Computed values

compound  system  method  remark  dipole moment change per cell upon adsorption (positive end outward = positive) [e Å]  ZPVE contribution to the adsorption energy [eV]  harmonic-limit adsorption entropy at 250 °C, 1 bar [J/(mol K)]
amorphous SiO2 with 4.1 F per nm²  aniline adsorbed, 1.45 nm² cell  r²SCAN+rVV10  one patch of a glass that a learned potential made; the slab has a lower form  0.18  0.03  -169
β-Si3N4(0001) with 6.0 OH and 6.0 NH per nm²  bis(acetylacetonato)dioxomolybdenum adsorbed, 1.50 nm² cell  r²SCAN+rVV10  the slab has a lower form  1.22  0.01  -223